First-principles data

[r2SCAN+U shifted to the HSE06 gap] ZnNiO(AsO4) in Pnma: long-wavelength refractive index = 2.12, electronic part of the relative permittivity (ε_el) = 4.48, n(589 nm) = 2.37, Δn (long-wavelength limit) = 0.274, Δn at 589 nm = 0.432, direct absorption edge (α = 1 μm⁻¹) = 2.31 eV
[r2SCAN shifted to the HSE06 gap] ZnBiRbO3 in P21/m, no. 11: long-wavelength refractive index = 1.94, electronic part of the relative permittivity (ε_el) = 3.75, n(589 nm) = 1.99, Δn (long-wavelength limit) = 0.175, Δn at 589 nm = 0.198, V_d = 22
[r2SCAN+rVV10 shifted to the HSE06 gap] ZnTl2Br3Cl in P21/m, no. 11: long-wavelength refractive index = 2.04, electronic part of the relative permittivity (ε_el) = 4.18, n(589 nm) = 2.12, Δn (long-wavelength limit) = 0.080, Δn at 589 nm = 0.091, V_d = 20
[r2SCAN shifted to the HSE06 gap] LaCuTeS in P21/c: long-wavelength refractive index = 3.17, electronic part of the relative permittivity (ε_el) = 10.0, n(589 nm) = 3.78, Δn (long-wavelength limit) = 0.179, Δn at 589 nm = 0.464, direct absorption edge (α = 1 μm⁻¹) = 1.10 eV
[r2SCAN+rVV10 shifted to the HSE06 gap] VRb3O3Se in R3c, no. 161: long-wavelength refractive index = 1.82, electronic part of the relative permittivity (ε_el) = 3.31, n(589 nm) = 1.88, Δn (long-wavelength limit) = 0.064, Δn at 589 nm = 0.099, V_d = 20
[r2SCAN+rVV10 shifted to the HSE06 gap] Na2MgSiSe4 in I-4: long-wavelength refractive index = 2.14, electronic part of the relative permittivity (ε_el) = 4.59, n(589 nm) = 2.24, Δn (long-wavelength limit) = 0.061, Δn at 589 nm = 0.064, V_d = 16
[r2SCAN+rVV10 shifted to the HSE06 gap] SnSrOTe in Pnma, no. 62: long-wavelength refractive index = 3.02, electronic part of the relative permittivity (ε_el) = 9.10, n(589 nm) = 3.91, Δn (long-wavelength limit) = 0.773, Δn at 589 nm = 1.928, direct absorption edge (α = 1 μm⁻¹) = 1.90 eV
[r2SCAN+rVV10 shifted to the HSE06 gap] C12H8CuN5S2 in P-1, no. 2: long-wavelength refractive index = 1.90, electronic part of the relative permittivity (ε_el) = 3.60, n(589 nm) = 1.96, Δn (long-wavelength limit) = 0.232, Δn at 589 nm = 0.251, V_d = 18